Calculated properties

Sn2PtS3Se3 (Cm), +2% biaxial strain in the (001) plane / r2SCAN+rVV10 / volume 24 Å³ per atom
SrCaO2 (R-3m), -4.5% biaxial strain in the (11-20) plane / PET-OMat-S (machine-learned potential) / volume 15 Å³ per atom
WPt2 (Cmcm) / EAM (force field) / volume 16 Å³ per atom
orthorhombic Ga3PAsSb (C222_1, No. 20) / PET-OMAD-S (machine-learned potential) / volume 23 Å³ per atom
trigonal CsTlTe (P3m1, No. 156) / MS2 / volume 45 Å³ per atom
rhombohedral HgCd4STe4 (R3m, No. 160) / LDA / volume 32 Å³ per atom
tetragonal AlB4N5 (I-4m2, No. 119), -1% [110] uniaxial strain / PET-MAD-S 1.6 (machine-learned potential) / volume 7 Å³ per atom
hexagonal Ta2Ti3N5 (P-6m2, No. 187) / PBEsol / volume 10 Å³ per atom